First-principles data

* YCoSi3 (I4mm): PBEsol net spin moment 0.00 μB per atom
* La2HfWO8 (C2): HSE06 net spin moment 0.00 μB per atom
* Li4Ba3As4 (Immm): r2SCAN net spin moment 0.00 μB per atom
* TlAuS2 (P4/mbm): HSE06 net spin moment 0.00 μB per atom